Simulation summary

* zinc-blende gallium monoarsenide, arsenic monovacancy complexed with a gallium monovacancy (V<sub>As</sub>–V<sub>Ga</sub>), charge -1, spin 1/2, about Cs symmetry, nucleus: As with 4 Ga at 2.44 to 2.49 Å, 2.47 Å from the atom with the most spin, mean of 2 alike: DD-PBE0 on HSE06 geometries (remark: this charge is never the stable one; the sign means little, as η is near 1) quadrupole coupling constant e²qQ/h of ⁷⁵As 33.6 MHz